First-principles data

## beta-Si3N4 (P63/m), C on Si's site next to Ti on Si's site, charge -2
DFT-r2SCAN results
remark: such values missed their lab check; the ground state's spin is unsure
initial-state N 1s binding-energy shift from the perfect crystal (one atom 3.6 Å from the defect's centre): -3.41 eV
initial-state Si 2p binding-energy shift from the perfect crystal (one atom 3.7 Å from the defect's centre): -1.19 eV
initial-state Si 2p binding-energy shift from the perfect crystal (one atom 4.0 Å from the defect's centre): -0.61 eV
initial-state Si 2p binding-energy shift from the perfect crystal (one atom 4.2 Å from the defect's centre): -1.92 eV
initial-state Si 2p binding-energy shift from the perfect crystal (one atom 4.5 Å from the defect's centre): -1.86 eV

## wurtzite AlN (P63mc), Li on Al's site next to Y on Al's site, charge -2
DFT-r2SCAN results
remark: such values missed their lab check
initial-state N 1s binding-energy shift from the perfect crystal (one atom 1.4 Å from the defect's centre): -2.39 eV
initial-state N 1s binding-energy shift from the perfect crystal (one atom 2.0 Å from the defect's centre): -1.38 eV
initial-state N 1s binding-energy shift from the perfect crystal (mean over 2 atoms 2.8 Å from the defect's centre): -1.44 eV
initial-state N 1s binding-energy shift from the perfect crystal (mean over 2 atoms 3.0 Å from the defect's centre): -2.08 eV
initial-state N 1s binding-energy shift from the perfect crystal (one atom 3.6 Å from the defect's centre): -1.06 eV